{"formula": "GdNi2Hg intermetallic", "sg": "Pmma, #51", "xc": "DFT-r2SCAN", "modulus of the Gd atomic spin moment with SO coupling [Bohr magnetons]": 7.01, "modulus of the Ni atomic spin moment with SO coupling [Bohr magnetons]": 0.18}
{"formula": "Yb2Te2S2O13", "sg": "P-1, #2", "xc": "DFT-r2SCAN", "modulus of the Yb atomic spin moment with SO coupling [Bohr magnetons]": 0.87}
{"formula": "Np2Rh3Ir3 intermetallic", "sg": "Pmmm, #47", "xc": "DFT-r2SCAN", "modulus of the Np atomic spin moment with SO coupling [Bohr magnetons]": 2.27}
{"formula": "Ra2Cu(PO4)2", "sg": "C2/m, #12", "xc": "DFT-r2SCAN", "modulus of the Cu atomic spin moment with SO coupling [Bohr magnetons]": 0.68}